Calculated properties

Within harmonic transition-state theory on optB88-vdW//rev-vdW-DF2, MoO₂Cl₂* → MoO₂Cl* + Cl* on Mo(110) already carrying 7.1 × 10¹⁴ CO/cm² (supercell area of 1.12 nm²) (remark: the same calculation in rev-vdW-DF2 missed its lab check on clean surfaces' barriers; may be too fast, as any rise to the separated fragments isn't counted) is found to have a log10(reaction probability per collision from the gas) at 300 °C, site blocking by the layer ignored of 0.0. The reaction W-O + HBr → W-Br + H-O of one molecule with one W-O bond in WO₃ glass (at one 1.69 Å bond picked as typical, with the attacked W bonded to 5 O, and the leaving O to 1 W, in the product) was studied in r²SCAN+rVV10 (remark: a learned potential made the glass; its cells are open ones, with large voids; the attacked bond doesn't fully break), where its Bader effective charge of the W being attacked equals 2.97 e, its atoms-in-molecules (AIM) net charge of the leaving oxygen equals -1.16 e, its net atomic charge of the molecule's Br from Bader analysis equals -0.38 e and its partial charge (Bader) on the transferred H equals 0.70 e.